r2SCAN+U predicts that HgNiF2 (Fdd2) has a me*[001] of 1.1 m_e, an electron effective mass me* along the b direction of 1.6 m_e and an electron effective mass along a of 1.6 m_e.